First-principles data

Q: What does r2SCAN molecular dynamics give for the recoil ejection of NH from the surface of amorphous Si2N2O with 1.7 NH2, 3.4 OH and 3.4 NH per nm² (kick along the outward normal to the group NH as a whole, which has 2 N-Si bonds to the surface and whose N lies 1.94 Å below the highest atom, 1.18 nm² cell at 0 K, one trajectory after a recoil of 10.66 eV) (remark: a learned potential made the glass)?
A: The maximum slab-atom displacement d_max as the NH clears the surface is 1.07 Å.

Task: estimate the r2SCAN molecular dynamics result for the recoil ejection of AlF2 from the surface of AlN(0001) with 0.75 ML F (three per four top-layer Al atoms) (kick along the outward normal to the group AlF2 as a whole with ligands that it shared with its neighbours, which has 3 Al-N and 2 F-Al bonds to the surface and whose Al lies 1.69 Å below the highest atom, 1.00 nm² cell at 0 K, one trajectory after a recoil of 18.94 eV).
Answer: maximum slab-atom displacement d_max as the AlF2 clears the surface 2.41 Å

Q: What does r2SCAN molecular dynamics give for the recoil ejection of SiF3 from the surface of H-covered Si(110) (one H on each first-layer Si) after incorporating 3.2 HF units per nm² of surface (kick along the outward normal to the group SiF3 as a whole, which has 1 Si-Si bond to the surface and whose Si lies 0.97 Å below the highest atom, 1.25 nm² cell at 0 K, one trajectory after a recoil of 5.712 eV)?
A: The maximum slab-atom displacement d_max as the SiF3 clears the surface is 1.80 Å.